We ran HSE06@PBE on ordered Mg<sub>0.5</sub>Zn<sub>0.5</sub>O (space group R3m) (-0.75% (10-10) biaxial strain) and found that its calculated band gap is 3.46 eV. In the lab, Mg0.5Zn0.5O (alloy) shows a band gap of 4.5 eV (film).
We ran DFT-PBEsol on CsTi<sub>2</sub>P<sub>2</sub> (space group I4/mmm) and found that its calculated band gap is 0.00 eV.
We ran PBEsol+D3 on SiC (space group P63/mmc) and found that its calculated band gap is 0.00 eV. Experiment gives SiC (4H, P63mc) a band gap of 3.26 eV (300 K).
When ZnCd<sub>2</sub>F<sub>2</sub>Br<sub>4</sub> (space group Immm) is calculated with PBE0@PBE, the calculated band gap is 3.66 eV.